vdW-DF3-opt2 predicts that trigonal Ta$_{2}$NbWC$_{2}$ (11$\bar{2}$0) (P3m1, No. 156) (7.7 Å thin film) (remark: doubtful: it includes the strain energy of another functional's geometry) has a surface energy of 3.69 J/m².
PET-OMAD-S (machine-learned potential) predicts that the (11-20) surface of ReB2-type RuB2 (P63/mmc) (8.7 Å film) has a surface energy of 2.92 J/m².
HSE06 gives neutral Sn$_{\mathrm{i}}$ in trigonal ordered Sn$_{6}$Ge$_{0.5}$Si$_{0.5}$O$_{8}$ (P3m1, No. 156) (30-atom supercell) a calculated widest gap near the Fermi level of 2.018 eV and a calculated gap between filled and empty levels of 0.000 eV.
r²SCAN gives a sheet of CoO2 a lattice constant a of 2.776 Å and a height between the outermost atoms of 1.863 Å.
SCAN gives a neutral Al vacancy (site 3 of 4) in InGa2Al5N8 (Pmm2) (32-atom cell) a calculated widest gap near the Fermi level of 2.533 eV and a calculated gap between filled and empty levels of 0.000 eV.
PBEsol predicts that In$_{\mathrm{Sn}}$ (next to 2 Ge and 2 Sn) in triclinic ordered Sn$_{0.25}$Ge$_{0.75}$ (P$\bar{1}$, No. 2) (on 1 of 8 sublattice sites) has a substitution energy of 0.16 eV.
PBEsol+DMFT predicts that F substituting for N in Ti4N (Pm-3m) (25% F) has a largest lasting moment of a d shell in the paramagnet of 0.257 μB and a largest instantaneous moment of a d shell of 1.703 μB.
PBEsol predicts that a neutral Al vacancy (site 2 of 3) in Al5P2Sb3 (I-4m2) (50-atom cell, from the pure elements) has a defect formation energy of 1.97 eV.
rSCAN gives orthorhombic Sb$_{2}$OS$_{2}$ (100) (Cmc2$_{1}$, No. 36) (7.7 Å thin film) (remark: doubtful: the cells may differ in a second way, such as a distortion that only some of them made, so their differences needn't come from the stated change) an electron affinity of 3.97 eV.
PET-OMat-S (machine-learned potential) gives hexagonal ordered Zr$_{6}$IrTe$_{1.5}$Se$_{0.5}$ (P$\bar{6}$, No. 174) a transverse speed of sound in a polycrystal of 2.228 km/s and an elastic Debye temperature of 267.4 K.
PBEsol predicts that the (010) surface of Sr4Ag (Fdd2) (11.3 Å film) has a work function of 2.55 eV.
vdW-DF-C09 predicts that the (110) surface of Co4Ni (I4/m) (11.6 Å film) has a calculated band gap of 0.00 eV.
HSE06 predicts that the (010) surface of Cs2SrSn2Se4 (C2/m) (6.3 Å film) (remark: doubtful: the cells may differ in a second way, such as a distortion that only some of them made, so their differences needn't come from the stated change) has an electron affinity of 2.43 eV.
r²SCAN gives rhombohedral CaSn$_{2}$Bi$_{2}$ (0001) (R$\bar{3}$m, No. 166) (8.9 Å thin film) a calculated band gap of 0.41 eV.
r2SCAN+SOC predicts that neutral Vac$_{\mathrm{N}}$ (site 3 of 5) in monoclinic Ga$_{6}$N$_{5}$As (Cm, No. 8) (24-atom supercell) has a density of states within about 0.4 eV of the Fermi level of 0.142 states/eV per atom.
r²SCAN predicts that tetragonal Ti$_{4}$Ru$_{5}$Al (101) (P4/mmm, No. 123) (6.0 Å thin film) has a density of states within about 0.2 eV of the Fermi level of 0.447 states/eV per atom.